Computed values

At the DFT (PBE) level, ordered Sc0.5Ga0.5N (space group R3m) (cell parameters taken from ScInN2) shows a total (electronic + ionic) dielectric constant of 16.6.
At the DFT (PBE) level, AuAgHg2 (space group Pmm2) ((001) in-plane biaxial strain of -2.25%) shows a DOS at the Fermi level of 0.321 states/eV per atom.
According to GW (G0W0 from PBEsol), ordered Hf0.25Ti0.75O2 (space group C2/m) has a calculated direct band gap of 3.363 eV.
At the MACE-MPA-0 (machine-learned potential) level, a sheet of HfZrSn2Se8 shows a lowest zone-center optical phonon frequency (negative if imaginary) of 36.19 cm-1.